Computed values

double perovskite Sr<sub>2</sub>InNbO<sub>6</sub> (space group P2<sub>1</sub>/c, no. 14) / r2SCAN + spin-orbit coupling / r2SCAN-calculated gap including spin-orbit effects: 4.21 eV